{"formula": "TaYO4", "sg": "#4", "case": "under biaxial strain of +1% in the (001) plane", "xc": "GGA-PBEsol", "longest Ta–X distance (X = first-shell neighbor) [Å]": 2.170, "ε⊥ (normal to the (001) plane) [%]": -0.918}
{"formula": "Ta2O5", "sg": "#59", "case": "uniaxial strain ∥ [001]: +3%", "xc": "GGA-PBEsol", "longest Ta–X distance (X = first-shell neighbor) [Å]": 2.181, "avg. transverse strain εT [%]": -0.568}
{"formula": "Ti2TaHfSi4", "sg": "#47", "case": "pressure: 6 GPa", "xc": "GGA-PBEsol", "longest Ta–X distance (X = first-shell neighbor) [Å]": 2.827, "relative change in volume ΔV/V0 [%]": -3.830}
{"formula": "Ta2S5", "sg": "#12", "case": "pressure: 0.5 GPa", "xc": "GGA-PBEsol", "longest Ta–X distance (X = first-shell neighbor) [Å]": 2.748, "relative change in volume ΔV/V0 [%]": -1.010}
{"formula": "TaWRu2", "sg": "Pmmm", "case": "at 5 GPa", "xc": "GGA-PBEsol", "longest Ta–X distance (X = first-shell neighbor) [Å]": 2.872, "relative change in volume ΔV/V0 [%]": -1.610}
{"formula": "Mo2NbTaAs4", "sg": "#6", "case": "under biaxial strain of -1.2% in the (001) plane", "xc": "GGA-PBE", "longest Ta–X distance (X = first-shell neighbor) [Å]": 2.778, "ε⊥ (normal to the (001) plane) [%]": 1.191}
{"formula": "Ta2Nb4AsP5", "sg": "Imm2", "xc": "r²SCAN", "longest Ta–X distance (X = first-shell neighbor) [Å]": 2.590}
{"formula": "TaPb2ScO6", "sg": "#25", "xc": "r²SCAN", "longest Ta–X distance (X = first-shell neighbor) [Å]": 2.029}
{"formula": "NbTaO5", "sg": "#25", "xc": "GGA-PBE", "longest Ta–X distance (X = first-shell neighbor) [Å]": 2.217}
{"formula": "Ni2TaHf2Si3", "sg": "#8", "case": "under biaxial strain of -2.4% in the (001) plane", "xc": "GGA-PBEsol", "longest Ta–X distance (X = first-shell neighbor) [Å]": 3.460, "ε⊥ (normal to the (001) plane) [%]": 2.094}